Simulation summary

According to HISS, interstitial H near the interface of Si3N4 on the polar faces of Al0.25Ga0.75N (1.7 Å into the amorphous Si3N4 from interface 1, the metal face, (0001), of Al0.25Ga0.75N against Si3N4, bonded to 1 N at charge +1, bonded to 1 Ga at charge -1) (remark: one site in one model; the defect moves or rebonds away from this site; the same calculation in HSE06 missed its lab check) has a (+1/-1) charge transition level above the VBM of Al0.25Ga0.75N of 3.50 eV.

At the r²SCAN level, an O vacancy near the interface of Al2O3 on Al0.25Ga0.75N(0001) (4.8 Å into the amorphous Al2O3 from interface 1, the Ga face, (0001), of Al0.25Ga0.75N against Al2O3, at a site bonded to 3 Al) (remark: one site in one model; a nearby site is lower; a lower state of another sort isn't counted; not converged with the cell's size; a lower structure may be missing; the same calculation in HSE06 missed its lab check) shows a (+2/+1) charge transition level above the VBM of Al0.25Ga0.75N of 1.28 eV.